Simulation summary

When a 4-micrometre-thick layer of 4H SiC containing 2 × 10¹⁵ dopant atoms per cubic centimetre is calculated with VASP (PBE), the V_(BR) is 669 V, the electron drift velocity at breakdown is 0.881 10⁷ cm/s and the minimum hole energy for impact ionisation is 3.27 eV.
We ran r2SCAN on monoclinic SbO(AsO4) (C2/c) and found that its magnetization M is 0.00 μ_B/atom.
When BaCeNi2N2 (Pmn21) is calculated with r2SCAN, the atomic volume is 17.4 Å³/atom.
When a neutral selenium vacancy defect in triclinic RuMo2Se4 (P-1) (selenium chemical potential at its upper limit) is calculated with r2SCAN+rVV10, the E_f is 3.07 eV.
We ran r2SCAN on the (210) surface of PtZn (Pm-3m) and found that its surface energy γ is 1.53 J/m2.
We ran r2SCAN+rVV10 on a (0 1 1)-oriented orthorhombic Au3In surface (Pmmn) (remark: perhaps lowered by a distortion) and found that its surface energy γ is 1.02 J/m2.
We ran PBE on cubic NaLu2Ir (Fm-3m) and found that its formation enthalpy is -0.33 eV atom⁻¹.
When La5P4Se (Immm) is calculated with r2SCAN+rVV10, the atomic volume is 27.7 Å³/atom.
When PdInCl7 (C2/m) is calculated with HSE06, the calculated minimum vertical gap between the valence and conduction bands is 1.45 eV.
When delafossite CuScO2 (R-3m) is calculated with r2SCAN, the crystal density is 4.59 g/cm³, the energy above the lowest-energy combination of other phases is 10 meV atom⁻¹ and the cohesion energy is 5.99 eV atom⁻¹.
When a (1 0 0)-oriented triclinic ZnMo6S8 surface (P1) is calculated with RPBE, the RPBE adsorption energy of H is 0.14 eV.
We ran r2SCAN on rhombohedral KLu2AgS4 (R3m) and found that its crystal density is 5.51 g/cm³, its energy above the lowest-energy combination of other phases is 10 meV atom⁻¹ and its cohesion energy is 4.84 eV atom⁻¹.